compound, system, functional, remark, solution energy (taking up corundum and giving off monoclinic ZrO2) [eV per Al], change on doping in the vacuum-level step (face near the dopants minus far face) [eV]
isolated slab with 6 metal-atom layers built from bulk P42/nmc ZrO₂ in the (101) orientation, "hkl for a, b, c = 3.6, 3.6, 5.2 Å, (1×2) lateral supercell, no adsorbates, 2 Al_Zr and 1 V_O in each 91 Å² surface cell, dopants in the first subsurface cation layer", r2SCAN+rVV10, not checked against measurements; includes a move of the O vacancy to the surface, 0.543, -0.53